Within PBE+D3(BJ), 1T-PtSe2 (P-3m1) (+1.2% uniaxial strain along [1-100]) is found to have a lattice constant a of 3.804 Å, a lattice constant c of 4.783 Å, a density of 9.858 g/cm³, a mean distance to the nearest neighbour of 2.527 Å, a shortest distance from Se to its first shell of neighbours of 2.527 Å and a longest distance from Se to its first shell of neighbours of 2.536 Å. When unstrained PtSe2 (CdI2 type, P-3m1) is measured, a = 3.732, c = 5.072 Å. When unstrained PtSe2 (P-3m1) is measured, the density is 9.53 g/cm³.
A 2D slab of HfSTe (+0.5% biaxial strain in its plane) was studied in GGA-PBE (remark: doubtful), where its density of states within about 0.2 eV of the Fermi level equals 0.158 states/eV per atom.